DFT results

r²SCAN gives the (11-20) surface of Al2NP (P3m1) (7.0 Å film) (remark: doubtful: it includes the strain energy of another functional's geometry) a γ$_{surf}$ of 0.5 J/m^2. PBE+rVV10L gives a Ga$_2$AlAs$_3$(010) slab (Imm2) (6.0 Å thick) (remark: doubtful: it includes the strain energy of another functional's geometry) a γ$_{surf}$ of 0.7 J/m^2.